HSE06 on r²SCAN geometries run on a-InGaZnO (In:Ga:Zn = 3:1:1), In atom (bonded to 5 O; to 6 O without the defect; 3.79 Å from the defect) at interstitial H (charge -1; as H on metal; nearest metals Zn at 1.7 Å, In at 1.8 Å, Zn at 2.8 Å, Ga at 3.1 Å and In at 3.2 Å) (remark: such values missed their lab check, which had only other elements; a learned potential made the glass; usually not the lowest form at this charge) finished: ¹¹⁵In nuclear quadrupole coupling constant (C_Q) = 211 MHz